Computed values

| Formula | Case | Theory | Remark | Result |
|---|---|---|---|---|
| amorphous indium gallium zinc oxide with an atomic ratio of In:Ga:Zn = 1:2:1 | O atom (bonded to 1 In, 2 Ga and 1 Zn; 3.56 Å from the defect) at interstitial H (charge +1; as a hydroxyl; nearest metals Ga at 2.3 Å, In at 2.6 Å, Ga at 2.8 Å, Ga at 2.8 Å and Ga at 2.9 Å) | HSE06 on r²SCAN geometries | such values missed their lab check; a learned potential made the glass | ¹⁷O C_Q 3.28 MHz |
| amorphous indium gallium zinc oxide with an atomic ratio of In:Ga:Zn = 2:1:2 | O atom (bonded to 3 In at 2.06 to 2.16 Å), defect-free, quenched sample 7 | HSE06 on r²SCAN geometries | such values missed their lab check; a learned potential made the glass | ¹⁷O C_Q 4.32 MHz |
| amorphous oxide of In and Ga in the atomic ratio 2:1 | O atom (bonded to 2 In and 1 Ga at 1.88 to 2.55 Å), defect-free, quenched sample 8 | r2SCAN | such values missed their lab check; a learned potential made the glass | ¹⁷O C_Q -5.05 MHz; asymmetry parameter of the nuclear quadrupole interaction 0.85 |
| amorphous indium gallium zinc oxide with an atomic ratio of In:Ga:Zn = 3:2:1 | O atom (bonded to 2 In and 2 Ga; 2.47 Å from the defect) at interstitial H (charge -1; as H on metal; nearest metals In at 1.8 Å, In at 1.9 Å, Ga at 2.9 Å, Ga at 3.0 Å and Ga at 3.1 Å) | HSE06 on r²SCAN geometries | such values missed their lab check; a learned potential made the glass; usually not the lowest form at this charge; includes a lasting rearrangement of the glass | ¹⁷O C_Q -3.02 MHz |
| amorphous indium gallium zinc oxide with an atomic ratio of In:Ga:Zn = 1:4:1 | O atom (bonded to 1 In, 1 Ga and 1 Zn; 3.44 Å from the defect) at an O vacancy holding one H (charge +1; as H on metal; the missing O was bonded to 2 Ga; nearest metals Ga at 1.8 Å, Ga at 2.4 Å, Zn at 2.7 Å, Ga at 2.9 Å and Zn at 3.0 Å) | HSE06 on r²SCAN geometries | such values missed their lab check; a learned potential made the glass | ¹⁷O C_Q 6.09 MHz |
| amorphous In-Zn oxide (In:Zn = 2:1) | O atom (bonded to 3 In and 1 Zn; to 2 In and 1 Zn without the defect; 2.60 Å from the defect) at an O vacancy holding one H (charge +1; as H on metal; the missing O was bonded to 3 In and 1 Zn; nearest metals Zn at 2.0 Å, In at 2.1 Å, In at 2.2 Å, In at 2.8 Å and In at 3.5 Å) | LAK on r²SCAN geometries | such values missed their lab check; a learned potential made the glass | ¹⁷O C_Q 3.03 MHz |
| amorphous indium gallium zinc oxide with an atomic ratio of In:Ga:Zn = 5:1:6 | O atom (bonded to 2 In and 2 Zn; 3.47 Å from the defect) at an O vacancy holding two H (charge 0; as one H on metal and a hydroxyl; the missing O was bonded to 2 In and 1 Ga; nearest metals Ga at 1.9 Å, In at 2.3 Å, In at 2.5 Å, Zn at 3.2 Å and Zn at 3.8 Å) | LAK on r²SCAN geometries | such values missed their lab check; a learned potential made the glass; it may ionize in a larger cell | ¹⁷O C_Q 1.39 MHz |
| amorphous oxide of Ga and Zn in the atomic ratio 2:1 | O atom (bonded to 2 Ga and 1 Zn; 3.16 Å from the defect) at interstitial H (charge -1; as a hydroxyl; nearest metals Ga at 2.5 Å, Zn at 2.5 Å, Zn at 2.5 Å, Ga at 3.0 Å and Ga at 3.0 Å) | LAK on r²SCAN geometries | such values missed their lab check; a learned potential made the glass; metals trap two of the electrons; includes a lasting rearrangement of the glass | ¹⁷O C_Q 5.75 MHz |
| amorphous oxide of Ga and Zn in the atomic ratio 1:2 | O atom (bonded to 2 Ga and 2 Zn; 2.75 Å from the defect) at an O vacancy (charge 0; the missing O was bonded to 1 Ga and 2 Zn; nearest metals Ga at 1.5 Å, Zn at 1.5 Å, Zn at 1.9 Å, Ga at 3.0 Å and Zn at 3.3 Å) | r2SCAN | such values missed their lab check; a learned potential made the glass | ¹⁷O C_Q 2.79 MHz; asymmetry parameter of the nuclear quadrupole interaction 0.49 |
| amorphous oxide of In and Ga in the atomic ratio 1:2 | O atom (bonded to 2 In and 1 Ga at 1.82 to 2.17 Å), defect-free, quenched sample 5 | r2SCAN | such values missed their lab check; a learned potential made the glass | ¹⁷O C_Q 5.45 MHz; asymmetry parameter of the nuclear quadrupole interaction 0.57 |
| amorphous oxide of In and Ga in the atomic ratio 1:5 | O atom (bonded to 1 In and 2 Ga; 2.79 Å from the defect) at an O vacancy holding one H (charge -1; as H on metal; the missing O was bonded to 1 In and 2 Ga; nearest metals In at 1.9 Å, Ga at 2.0 Å, Ga at 2.8 Å, Ga at 3.5 Å and Ga at 3.6 Å) | LAK on r²SCAN geometries | such values missed their lab check; a learned potential made the glass; it may ionize in a larger cell; metals trap two of the electrons, and in HSE06 such forms are almost never as stable as charge +1 | ¹⁷O C_Q 5.31 MHz |
| amorphous oxide of Ga and Zn in the atomic ratio 1:1 | O atom (bonded to 3 Zn; 3.08 Å from the defect) at an O vacancy holding one H (charge +1; as H on metal; the missing O was bonded to 2 Ga and 1 Zn; nearest metals Ga at 1.8 Å, Zn at 2.0 Å, Ga at 2.8 Å, Ga at 3.5 Å and Ga at 3.6 Å) | HSE06 on r²SCAN geometries | such values missed their lab check; a learned potential made the glass | ¹⁷O C_Q 3.21 MHz |
| amorphous oxide of Ga and Zn in the atomic ratio 1:5 | O atom (bonded to 1 Ga and 2 Zn; 3.78 Å from the defect) at interstitial H (charge -1; as H on metal; nearest metals Zn at 1.6 Å, Zn at 1.7 Å, Zn at 2.7 Å, Zn at 2.9 Å and Zn at 3.0 Å) | HSE06 on r²SCAN geometries | such values missed their lab check; a learned potential made the glass; usually not the lowest form at this charge; includes a lasting rearrangement of the glass | ¹⁷O C_Q 5.56 MHz |
| amorphous indium gallium zinc oxide with an atomic ratio of In:Ga:Zn = 4:1:1 | O atom (bonded to 3 In and 1 Ga; 3.17 Å from the defect) at an O vacancy (charge 0; the missing O was bonded to 2 In and 1 Ga; nearest metals Ga at 1.6 Å, In at 1.8 Å, In at 2.5 Å, In at 3.3 Å and In at 3.5 Å) | r2SCAN | such values missed their lab check; a learned potential made the glass; the sign means little, as η is near 1 | ¹⁷O C_Q 2.09 MHz; asymmetry parameter of the nuclear quadrupole interaction 0.93 |
| amorphous oxide of In and Zn in the atomic ratio 1:5 | O atom (bonded to 1 In and 3 Zn; 3.17 Å from the defect) at an O vacancy holding one H (charge -1; as H on metal; the missing O was bonded to 4 Zn; nearest metals Zn at 1.9 Å, Zn at 1.9 Å, Zn at 2.0 Å, Zn at 2.5 Å and In at 3.0 Å) | r2SCAN | such values missed their lab check; a learned potential made the glass; it may ionize in a larger cell; metals trap two of the electrons, and in HSE06 such forms are almost never as stable as charge +1 | ¹⁷O C_Q 2.53 MHz; asymmetry parameter of the nuclear quadrupole interaction 0.51 |
| amorphous indium gallium zinc oxide with an atomic ratio of In:Ga:Zn = 2:1:3 | O atom (bonded to 3 In and 1 Zn at 2.04 to 2.32 Å), defect-free, quenched sample 7 | r2SCAN | such values missed their lab check; a learned potential made the glass | ¹⁷O C_Q 3.63 MHz; asymmetry parameter of the nuclear quadrupole interaction 0.62 |